Relaxed structures from a DFT study of these cases:
- the reaction Ni(CO)3* + CO(g) → Ni(CO)4* at the added Ni atom (originally bonded to 3 Ni) on Ni(111) with an adatom
- the reaction Ni(CO)4* → Ni(CO)4(g) at the added Ni atom (originally bonded to 3 Ni) on Ni(111) with an adatom
- the reaction Ni* + 4 CO(g) → Ni(CO)4(g) at the added Ni atom (originally bonded to 3 Ni) on Ni(111) with an adatom
- the etch reaction Ni(s) + 4 CO(g) → Ni(CO)4(g) of bulk Ni (Fm-3m)
- the added Ni atom (originally bonded to 3 Ni) carrying 3 CO on Ni(111) with an adatom
- the added Ni atom (originally bonded to 3 Ni) carrying 4 CO on Ni(111) with an adatom

They can include metastable forms and reference structures, such as a clean host or a free molecule. Learned potentials proposed many of the starting structures, and made any amorphous part.

A slab (C4Ni76O4, net moment 56.7 μB), relaxed in r2SCAN+rVV10 with the first 25 atoms held:
84
Lattice="12.2514 0 0 6.1257 10.61 0 0 0 25" pbc="T T F"
Ni 1.225 0.707 6
Ni 3.675 0.707 6
Ni 6.126 0.707 6
Ni 8.576 0.707 6
Ni 11.026 0.707 6
Ni 2.45 2.829 6
Ni 4.901 2.829 6
Ni 7.351 2.829 6
Ni 9.801 2.829 6
Ni 12.251 2.829 6
Ni 3.675 4.951 6
Ni 6.126 4.951 6
Ni 8.576 4.951 6
Ni 11.026 4.951 6
Ni 13.477 4.951 6
Ni 4.901 7.073 6
Ni 7.351 7.073 6
Ni 9.801 7.073 6
Ni 12.251 7.073 6
Ni 14.702 7.073 6
Ni 6.126 9.195 6
Ni 8.576 9.195 6
Ni 11.026 9.195 6
Ni 13.477 9.195 6
Ni 15.927 9.195 6
Ni 2.451 1.409 7.967
Ni 4.905 1.413 7.974
Ni 7.372 1.431 8
Ni 9.794 1.431 8
Ni 12.241 1.419 7.994
Ni 3.675 3.534 7.976
Ni 6.13 3.54 7.976
Ni 11.025 3.533 7.969
Ni 13.477 3.532 7.971
Ni 8.562 3.552 7.98
Ni 4.905 5.658 7.982
Ni 7.367 5.653 7.997
Ni 9.786 5.654 7.989
Ni 12.247 5.66 7.978
Ni 14.701 5.658 7.97
Ni 6.131 7.779 7.977
Ni 8.581 7.752 8.006
Ni 11.025 7.778 7.981
Ni 13.476 7.785 7.973
Ni 15.927 7.785 7.974
Ni 7.354 9.897 7.978
Ni 9.803 9.897 7.976
Ni 12.257 9.909 7.976
Ni 14.703 9.909 7.977
Ni 17.151 9.908 7.975
Ni 1.251 2.116 9.95
Ni 6.104 2.088 9.947
Ni 12.292 4.258 9.935
Ni 6.094 6.403 9.944
Ni 2.457 -0.001 9.954
Ni 7.359 0.009 9.961
Ni 3.669 2.111 9.951
Ni 11.074 2.086 10.019
Ni 4.839 4.241 9.959
Ni 7.234 4.236 10.031
Ni 9.855 4.24 9.96
Ni 14.693 4.247 9.957
Ni 11.058 6.376 9.951
Ni 13.484 6.376 9.956
Ni 15.909 6.378 9.952
Ni 7.346 8.498 9.96
Ni 9.818 8.508 9.958
Ni 12.265 8.5 9.96
Ni 14.699 8.49 9.958
Ni 17.147 8.494 9.959
Ni 6.139 10.59 9.956
Ni 11.03 10.607 9.958
Ni 15.923 10.588 9.952
Ni 8.586 2.162 10.065
Ni 8.6 6.381 10.132
C 9.772 3.058 11.415
C 6.676 4.22 11.778
C 8.686 6.667 11.906
Ni 8.564 4.605 11.959
O 10.537 2.44 12.129
O 5.79 4.095 12.537
O 8.764 7.384 12.819
C 8.785 4.454 13.705
O 8.93 4.345 14.828

A slab (C4Ni76O4, net moment 57.7 μB), relaxed in r2SCAN+rVV10 with the first 25 atoms held:
84
Lattice="12.2514 0 0 6.1257 10.61 0 0 0 25" pbc="T T F"
Ni 1.225 0.707 6
Ni 3.675 0.707 6
Ni 6.126 0.707 6
Ni 8.576 0.707 6
Ni 11.026 0.707 6
Ni 2.45 2.829 6
Ni 4.901 2.829 6
Ni 7.351 2.829 6
Ni 9.801 2.829 6
Ni 12.251 2.829 6
Ni 3.675 4.951 6
Ni 6.126 4.951 6
Ni 8.576 4.951 6
Ni 11.026 4.951 6
Ni 13.477 4.951 6
Ni 4.901 7.073 6
Ni 7.351 7.073 6
Ni 9.801 7.073 6
Ni 12.251 7.073 6
Ni 14.702 7.073 6
Ni 6.126 9.195 6
Ni 8.576 9.195 6
Ni 11.026 9.195 6
Ni 13.477 9.195 6
Ni 15.927 9.195 6
Ni 2.451 1.414 7.965
Ni 4.901 1.416 7.973
Ni 7.356 1.42 7.981
Ni 9.8 1.421 7.983
Ni 12.251 1.415 7.975
Ni 3.678 3.535 7.974
Ni 6.142 3.544 7.991
Ni 11.014 3.544 7.99
Ni 13.477 3.535 7.973
Ni 8.577 3.555 8.003
Ni 7.37 5.647 8.004
Ni 9.785 5.647 8.003
Ni 4.909 5.657 7.982
Ni 12.245 5.658 7.98
Ni 14.703 5.658 7.97
Ni 6.13 7.773 7.981
Ni 8.577 7.762 7.991
Ni 11.023 7.774 7.981
Ni 13.477 7.78 7.975
Ni 15.928 7.78 7.975
Ni 7.353 9.9 7.973
Ni 9.801 9.901 7.974
Ni 12.252 9.902 7.969
Ni 14.703 9.902 7.975
Ni 17.153 9.902 7.969
Ni 2.451 0.01 9.949
Ni 1.238 2.116 9.949
Ni 3.668 2.114 9.948
Ni 6.108 2.085 9.948
Ni 12.295 4.243 9.947
Ni 7.333 8.52 9.949
Ni 8.576 2.081 9.953
Ni 11.05 2.088 9.955
Ni 2.453 4.246 9.956
Ni 4.863 4.24 9.951
Ni 6.096 6.384 9.952
Ni 11.062 6.383 9.951
Ni 13.488 6.369 9.957
Ni 15.919 6.37 9.957
Ni 9.821 8.522 9.951
Ni 12.263 8.493 9.957
Ni 14.704 8.486 9.956
Ni 17.146 8.492 9.956
Ni 6.125 10.606 9.956
Ni 11.031 10.607 9.955
Ni 13.478 10.597 9.957
Ni 15.93 10.596 9.956
Ni 7.294 4.211 10.08
Ni 9.859 4.208 10.075
Ni 8.58 6.428 10.082
C 10.278 3.876 11.8
C 6.833 3.99 11.814
C 8.625 6.941 11.811
Ni 8.585 4.938 12.01
O 10.962 3.403 12.624
O 6.095 3.613 12.639
O 8.659 7.765 12.64
C 8.595 4.939 13.775
O 8.6 4.943 14.912
